DFT results

Formula, Space group, Theory, Result
CrCs4S4, "P4_2/nmc, #137", r²SCAN+rVV10, in-plane (ab) hole effective mass 6.0 m_e; hole effective mass along the c axis 8.4 m_e
BrClV, "P3m1, #156", r²SCAN+U+rVV10, in-plane (ab) hole effective mass 8.5 m_e; hole effective mass along the c axis 36 m_e
Ag2BiF6, C2/m, r²SCAN, hole effective mass m_h* at 10° from [001] 3.0 m_e; effective hole mass along a direction tilted 10° from the normal to the b–c plane 4.8 m_e; hole effective mass along the b axis 17 m_e
AgH6PtTl, "P312, #149", r²SCAN, in-plane (ab) hole effective mass 0.68 m_e; hole effective mass along the c axis 0.61 m_e
Ga4Cr2O9, P-3c1, r²SCAN+U, in-plane (ab) hole effective mass 4.6 m_e; hole effective mass along the c axis 7.0 m_e
EuN7Si4Y, "P6_3mc, #186", r²SCAN, in-plane (ab) hole effective mass 13 m_e; hole effective mass along the c axis 24 m_e
Ga5O14SnY3, "P321, #150", r²SCAN, in-plane (ab) hole effective mass 7.3 m_e; hole effective mass along the c axis 6.1 m_e
Br5CaCdK, "C2/c, #15", r²SCAN+rVV10, m* of holes at 20° from the normal to (001) 1.2 m_e; hole effective mass along the b axis 4.2 m_e; effective mass of holes at 20° to the a-axis 9.7 m_e
SrCuSbS3, P21/m, r²SCAN, hole effective mass along the b axis 0.55 m_e
Br6CsU, "R-3m, #166", r²SCAN+U, in-plane (ab) hole effective mass 1.2 m_e; hole effective mass along the c axis 3.0 m_e
BaFe2O6Sr2, "I4/mmm, #139", r²SCAN+U, in-plane (ab) hole effective mass 0.87 m_e
C12H9AuCl3N3, "P-1, #2", r²SCAN+rVV10, m*_h (4° off [11−1]) 6.1 m_e; m*_h (8° off [111]) 9.3 m_e
Rb2Zn3PdF12, R-3m, r²SCAN, in-plane (ab) hole effective mass 1.1 m_e
Cl2H2Mn, "C2/m, #12", r²SCAN+U+rVV10, hole effective mass along the b axis 1.9 m_e; hole effective mass along a 1.9 m_e
Ba3O9PbZr2, "P-3m1, #164", r²SCAN, in-plane (ab) hole effective mass 2.1 m_e; hole effective mass along the c axis 2.1 m_e
Ba2P2Se6, "P2_1/c, #14", r²SCAN+rVV10, hole effective mass m_h* at 5° from [001] 1.0 m_e; hole effective mass along the b axis 1.8 m_e; effective hole mass along a direction tilted 5° from the normal to the b–c plane 3.7 m_e